Computed values

BEEF-vdW run on SrAgIn2Sn (I4mm) finished: near-Fermi-level density of states (DOS, window half-width ≈ 0.2 eV) = 0.224 states/eV per atom
r²SCAN+rVV10 run on SnGe3 (P2/m), (100) surface, 20.5 Å film, hydrogen-capped (remark: doubtful: a label or description may not fit the structure that was computed) finished: vacuum work function = 4.37 eV